DFT results

[LDA] La6Sb5Se (space group C2/m, monoclinic), Y_La center (site 1 of 2), 1 of 18 replaced (remark: doubtful: it includes the strain energy of another functional's geometry): energy of substitution = 0.24 eV
[LDA] Pb7S5SeTe (space group Imm2, orthorhombic), V_S (q = 0) center (site 3 of 5), 28-atom cell, μ_i = μ_i(pure element) (remark: doubtful: it includes the strain energy of another functional's geometry): defect formation energy = 2.61 eV
[r2SCAN] CsCuCdSe2 (space group C2/m, monoclinic), V_Cd (q = 0) center, 30-atom cell, μ_i = μ_i(pure element): defect formation energy = 2.10 eV
[r2SCAN] chalcopyrite silver aluminum telluride, In_Ag center, 1 of 8 replaced: calculated width of the largest electronic gap close to E_F = 0.570 eV, calculated energy separation between the highest filled and lowest empty states = 0.068 eV [experimental value: undoped AgAlTe2 (chalcopyrite, I-42d): band gap = 2.27 eV (direct)]
[r2SCAN+SOC] ordered Ge2.5Si2.5C (space group P1, triclinic), V_Ge (q = 0) center (site 2 of 5), 48-atom cell, μ_i = μ_i(pure element) (remark: doubtful: it includes the strain energy of another functional's geometry): defect formation energy = 1.17 eV
[SevenNet-0 (machine-learned potential)] C40 chromium disilicide (space group P6_222, hexagonal), Ta_Cr center, 1 of 9 replaced: energy of substitution = 0.17 eV
[PBEsol] MgYAl (space group P63/mmc), (10-10) surface, 4.4 Å film: E_vac − E_F = 3.14 eV
[PBEsol] Mg3IrCu (space group Cmcm), (100) surface, 6.7 Å film (remark: doubtful: the cell's symmetry or starting geometry may have kept it from a lower structure): E_vac − E_F = 4.05 eV
[r2SCAN+rVV10] NaRhF6 (001) (space group Fm-3m, cubic), 4.2 Å slab (remark: doubtful: it includes the strain energy of another functional's geometry): surface energy per unit area = 0.11 J/m²
[PBEsol] Hf2Co4Ga3 (001) (space group C2/m, monoclinic), 7.8 Å slab: surface energy per unit area = 1.41 J/m²
[PBEsol+DMFT] RuPt4Pd (space group P4/mmm, tetragonal): largest long-lived d-shell local moment in the paramagnetic state = 0.218 μB, largest instantaneous d-electron local moment = 1.610 μB, quasiparticle mass enhancement 1/Z = 1.080
[r2SCAN] MoCrC (space group P3m1, trigonal), V_Cr (q = 0) center, 27-atom cell, μ_i = μ_i(pure element): defect formation energy = 2.33 eV